At the DD-RSH-CAM level, antisite Mg on the Sr sublattice (Mg_{Sr}) in tetragonal strontium magnesium molybdenum oxide shows a charge-state transition level (0/2+) referenced to the VBM of 1.75 eV and a charge-state transition level (0/2+) under the CBM of 2.89 eV. At the HSE06 level, a Zr self-interstitial (Zrᵢ) in tetragonal zirconium(IV) oxide (ZrO₂) in P4₂/nmc, No. 137 (remark: further charges may be stable) shows a charge-state transition level (3+/4+) referenced to the VBM of 3.71 eV, a charge-state transition level (3+/4+) under the CBM of 2.01 eV, a charge-state transition level (2+/3+) referenced to the VBM of 3.77 eV, a charge-state transition level (2+/3+) under the CBM of 1.94 eV, a charge-state transition level (+/2+) referenced to the VBM of 4.17 eV and a charge-state transition level (+/2+) under the CBM of 1.55 eV.